{"compound": "GaS", "system": "sheet, +3% biaxial strain in its plane", "method": "PBE", "mean nearest-neighbour distance [Å]": 2.391, "thickness d from the bottommost to the topmost atom [Å]": 4.548, "shortest center-to-vertex distance in the S coordination polyhedron [Å]": 2.391, "maximum first-shell bond length around sulfur [Å]": 2.391}
{"compound": "NiPt", "space_group": "R-3m", "system": "uniaxial strain ε = -1.2% along [0001]", "method": "MACE-MPA-0 (machine-learned potential)", "cell volume per atom [Å3/atom]": 13.5}
{"compound": "PdCo2Ni", "space_group": "P2_1/m", "method": "PET-OMat-S (machine-learned potential)", "cell volume per atom [Å3/atom]": 12.1}
{"compound": "GeSiO4", "space_group": "Cmmm", "system": "uniaxial [100] strain of +2%, laterally clamped", "method": "PET-OMat-S+D3(BJ) (machine-learned potential)", "E_strained − E_unstrained [meV atom⁻¹]": 5.521, "uniaxial stress (+ tensile, − compressive) [GPa]": 9.810}
{"compound": "HfZr3O8", "space_group": "Cmmm", "method": "PBE", "density [g cm⁻³]": 6.168, "mean nearest-neighbour distance [Å]": 2.109}
{"compound": "CsLiCdF4", "space_group": "P4/mmm", "method": "PBE", "effective mass of electrons [m_0]": 0.58}
{"compound": "Ti2Co2NiSi4", "space_group": "P3m1", "method": "PBEsol", "lattice parameter a [Å]": 3.743, "lattice constant c [Å]": 10.14, "density [g cm⁻³]": 5.191, "mean nearest-neighbour distance [Å]": 2.336, "shortest center-to-vertex distance in the Ni coordination polyhedron [Å]": 2.326, "maximum first-shell bond length around nickel [Å]": 2.496}
{"compound": "CuAu-ordered Ga2PAs", "space_group": "P-4m2", "method": "GW (G0W0@PBE)", "calculated smallest valence-to-conduction band gap at the same k-point [eV]": 1.667, "observed": "GaP0.5As0.5 (alloy, F-43m): smallest direct gap 2.04 eV (polycrystal, 1e+17 carriers per cm³, 300 K, electroreflectance)"}